First-principles data

NiPtZnAl [P4mm, No. 99]
functional: r²SCAN
minimum Ni–Al interatomic distance: 2.46 Å
minimum Ni–Zn interatomic distance: 2.51 Å
minimum Pt–Al interatomic distance: 2.61 Å

Ti3Sn [Cmcm, No. 63]
functional: r²SCAN
elastic modulus c44: 55.6 GPa
elastic modulus c55: 54.1 GPa
elastic modulus c66: 34.6 GPa